Simulation summary

With r²SCAN, we obtain for the Ta-Cr-Ru compound Ta₄CrRu₃ [P4/mmm] a CIELAB lightness of 79, an a* of 0.00, a CIELAB yellow-blue coordinate b* of 0.00 and a C* value in CIELAB color space of 0.00.
Calculations on LaRhGa2Si [Imm2] with r²SCAN yield a CIELAB lightness of 78, an a* of -3, a CIELAB yellow-blue coordinate b* of 2 and a C* value in CIELAB color space of 3.
Calculations on LaCuZn11 [C2/m] with r²SCAN yield a CIELAB lightness of 87, an a* of -2, a CIELAB yellow-blue coordinate b* of -1 and a C* value in CIELAB color space of 2.
Calculations on Ti₄InPN₂ [P6̄m2] with r²SCAN yield a CIELAB lightness of 78, an a* of 1, a CIELAB yellow-blue coordinate b* of 2 and a C* value in CIELAB color space of 2.
Calculations on the Hf-Zr-Rh compound Hf₃ZrRh₂ [P4/mmm] with r²SCAN yield a CIELAB lightness of 81, an a* of -2, a CIELAB yellow-blue coordinate b* of 13 and a C* value in CIELAB color space of 13.
Calculations on the Ca-Ru-Pd-Sn compound Ca₂RuPdSn₄ [Amm2] with r²SCAN yield a CIELAB lightness of 74, an a* of -2, a CIELAB yellow-blue coordinate b* of -1 and a C* value in CIELAB color space of 2.
With r²SCAN, we obtain for BaPd₁₂Ge₆ (barium palladium germanide) [R3̄m] a CIELAB lightness of 78, an a* of -2, a CIELAB yellow-blue coordinate b* of 8 and a C* value in CIELAB color space of 9.
Calculations on LaIrSi (lanthanum iridium silicide) [P2₁3] with r²SCAN yield a CIELAB lightness of 76, an a* of 0.00, a CIELAB yellow-blue coordinate b* of 3 and a C* value in CIELAB color space of 3.